DFT results

We ran PBE+D3(BJ) on a two-dimensional (2D) nanosheet of Sb₂SSeTe (remark: doubtful) and found that its ionisation energy is 4.9 eV.

When rhombohedral GeTe is calculated with DFT (LDA), the calculated min. direct gap is 0.831 eV.